First-principles data

DFT (PBEsol) gives MgZr6N8 [Fm-3m] a heat of formation of -1.65 eV/atom.

r2SCAN meta-GGA gives MgHfO3 (magnesium hafnate) [Pna21] a heat of formation of -3.40 eV/atom.

r2SCAN+rVV10 predicts that CsRbAu [R3m] has a heat of formation of -0.14 eV/atom.

r2SCAN+U+rVV10 gives Tl23Cu8MoBr48 [P1] a heat of formation of -0.72 eV/atom.

r2SCAN meta-GGA predicts that Ba7AgAl17Se32 [P1] has a heat of formation of -1.41 eV/atom.

r2SCAN+rVV10 gives Sr2Pd [R-3m] a heat of formation of -0.38 eV/atom.

HSE06 hybrid DFT gives MnSn2O5 [Cmcm] a heat of formation of -1.70 eV/atom.

r2SCAN+rVV10 gives SnV2Br6 [P2/m] a heat of formation of -1.05 eV/atom.